Simulation summary

Q: What does r2SCAN+rVV10 give for aniline adsorbed on α-cristobalite SiO2(101) with 4.9 Si-CH3 per nm² (adsorbed as the whole molecule, 0.61 per square nanometre) (remark: not checked against measurements)?
A: The adsorption energy (negative if bound) is -0.53 eV.

Q: What does rev-vdW-DF2//r2SCAN+rVV10 give for MoCl<sub>5</sub>/Si(100)-(2×1) with NH<sub>2</sub> and H on opposite ends of each dimer and every NH<sub>2</sub> on the same side of the row (adsorbed as the whole molecule, 0.85 per square nanometre) (remark: not checked against measurements; partly dissociated, with a bond stretched by over 18%; a bond of the surface opens)?
A: The adsorption energy (negative if bound) is -1.42 eV.